DFT results

Within hybrid DFT (HSE06), ordered W0.5Mo0.5O3 [I212121] is found to have a V/N of 16.7 Å^3/atom.
MgFeAs [P4/nmm] was studied in DFT (PBEsol), where its modulus of rigidity equals 54 GPa and its elastic modulus equals 140 GPa.
Sc2AlN3 [P3m1] was studied in DFT (r2SCAN), where its V/N equals 11.1 Å^3/atom.
Within r2SCAN+U, Ti3K5F14 [P4/mnc] (remark: the magnetic order is undecided) is found to have a maximum local moment m_max of 0.72 Bohr magnetons, a spontaneous magnetization of 0.10 T and an energy advantage of parallel spin alignment over the best alternative arrangement of 0.0 meV per magnetic atom.
Within DFT (r2SCAN), Ag2PdMo [P4/nmm] is found to have a V/N of 16.3 Å^3/atom.
CoAuO2 [P63/mmc] was studied in DFT (r2SCAN), where its modulus of rigidity equals 75 GPa and its elastic modulus equals 200 GPa.
Within r2SCAN+U+rVV10, CrRuF8 [P-1] is found to have a formation energy from the elements of -2.26 eV atom⁻¹.
CSb7 [R3m] was studied in r2SCAN+rVV10, where its V/N equals 28.8 Å^3/atom.